Q: What does r²SCAN0 give for Al7AgF24 in P-1, No. 2 (remark: the magnetic order is undecided)?
A: The magnetic moment per atom is 0.1 Bohr magnetons per atom.

Task: estimate the HSE06 hybrid DFT result for CdBeTe2 in P41212.
Answer: computed direct gap Eg^dir 2.45 eV

Task: estimate the r2SCAN meta-GGA result for the (111) surface of Pd6In2B in Fm-3m.
Answer: surface energy σ 1.3 J/m²

Q: What does DFT-LDA give for a Pt3LaSe4(221) slab in Pm-3n, No. 223?
A: The surface energy σ is 0.8 J/m².

Task: estimate the r2SCAN meta-GGA result for Tl23GaP12O42 in P31m, No. 157.
Answer: magnetic moment per atom 0.0 Bohr magnetons per atom

Q: What does r2SCAN meta-GGA give for La3N4H3 in P2/m, No. 10?
A: The mass density is 5.29 g cm⁻³, the signed distance to the hull of all other phases (positive above) is 19 meV per atom and the cohesive energy Ec is 4.87 eV/atom.

Q: What does r2SCAN meta-GGA give for a TaCu6O8(110) slab in I422, No. 97?
A: The surface energy σ is 0.7 J/m².

Task: estimate the r2SCAN meta-GGA result for an AgF(10-10) slab in P63/mmc, No. 194.
Answer: r2SCAN molecular adsorption energy of H2 -0.12 eV